r²SCAN run on Rh₈Zn₅B₄ (space group Cmmm) finished: modulus of rigidity = 87 GPa, Young's modulus = 230 GPa
r²SCAN run on Nb2CuAl3 (space group R-3m) (remark: metallic, and in good metals electrons carry most of the heat) finished: Debye velocity vD = 5.04 km/s, highest acoustic velocity v_max over all propagation directions = 7.61 km/s, min. single-crystal sound speed (all directions) = 4.46 km/s, polycrystalline acoustic impedance = 44.8 MRayl, minimum lattice thermal conductivity at 300 K (Cahill model) = 1.21 W/(m K)